First-principles data

TASK gives interstitial H near the interface of Al2O3 on cation-terminated In0.5Ga0.5As(001) (0.6 Å into the amorphous Al2O3 from interface 1, the upper cation-terminated (001) face of In0.5Ga0.5As against Al2O3, bonded to 1 O at charge +1, bonded to 1 O at charge -1) (remark: one site in one model; one charge is only metastable; the H stays a proton, with its electrons on the stack's own atoms; not converged with the cell's size; the same calculation in HSE06 missed its lab check) an E_t − E_v (+1/0), In0.5Ga0.5As of 1.51 eV.